HfO2 on Si(001), added B atom (bonded to 1 O at 1.36 Å and 2 Si at 2.08 Å; 0.9 Å into the Si from the interface) at a Si dangling bond (backed by two Si and one O) with B in place of the Si (charge 0; 0.9 Å into the Si from the interface) in a stack by PBEsol ΔSCF on HSE06 geometries (remark: atoms' shifts narrowly missed their lab check; one small model of the interface) => core-level B 1s binding energy (from the valence band maximum of Si, calibrated to one measured line) 190.30 eV
SiO2 (amorphous, 4.1 surface OH per nm²), B atom (in BHO; bonded to O, and to 2 O of the surface) of the adsorbed product of the step O-H* + O-B(OH)2* → (O)2B(OH)* + H2O (earlier: BCl3 binds at O-H and loses Cl as HCl, then H2O replaces the grafted group's Cl with OH, releasing HCl (twice)), coverage 0.69 per nm² by PBEsol ΔSCF on r2SCAN+rVV10 geometries (remark: its lab check passed, but had no case like this; one small patch, and a learned potential made the glass; the surface is metastable, as it has a lower form; the product may have lower forms) => core-level B 1s binding energy (from the vacuum level of the adsorbate-free surface, calibrated to one measured line) 199.10 eV
clean W(110), B atom (in B2H5; bonded to 3 H and B, and to 3 W of the surface) of the adsorbed product of the step B2H6 → H* + B2H5* (B2H6 dissociates at its B-H bond), coverage 0.88 per nm² by PBEsol ΔSCF on r2SCAN+rVV10 geometries (remark: its lab check passed, but had no case like this; the product may have lower forms) => core-level B 1s binding energy (from the Fermi level, calibrated to one measured line) 189.91 eV
bare α-Al2O3(0001), B atom (in BCl2; bonded to 2 Cl, and to O of the surface) of the adsorbed product of the step BCl3 → BCl2* + Cl*, coverage 0.73 per nm² by r2SCAN ΔSCF on r2SCAN+rVV10 geometries (remark: its lab check passed, but had no case like this; the product may have lower forms; less sure, as electrons probably drifted into a level that the hole pulls down) => core-level B 1s binding energy (from the vacuum level of the adsorbate-free surface, calibrated to one measured line) 199.70 eV
pristine GaN(10-10), B atom (in B2H6; bonded to 4 H) of reacted B2H6 (rearranged), coverage 1.01 per nm² by r2SCAN ΔSCF on r2SCAN+rVV10 geometries (remark: its lab check passed, but had no case like this; other products may be lower) => core-level B 1s binding energy (from the vacuum level of the adsorbate-free surface, calibrated to one measured line) 193.99 eV